## tetragonal Cu2InGaS4 in I-42m, at 600 K
DFT (r2SCAN) results
lattice thermal conductivity within one 100 nm grain (a): 2.2 W/(m K)
lattice thermal conductivity within one 100 nm grain (b): 2.2 W/(m K)
lattice thermal conductivity within one 100 nm grain (c): 1.7 W/(m K)